Computed values

amorphous InGaO_x (In/Ga = 3/1), In atom (bonded to 6 O; 2.77 Å from the defect) at interstitial H (charge +1; as a hydroxyl; nearest metals In at 2.6 Å, In at 2.6 Å, In at 2.6 Å, In at 2.8 Å and In at 3.2 Å) / r2SCAN meta-GGA (remark: not checked against measurements; a learned potential made the glass; includes a lasting rearrangement of the glass; without the cell's charged background, about 0.2 eV higher per unit of positive charge; with the core hole its sign may differ) / In 1s binding energy shift in the initial-state approximation, relative to the In mean in the pristine film: 0.18 eV / initial-state contribution to the In 1s binding energy shift, referenced to the same atom with no defect present: 0.32 eV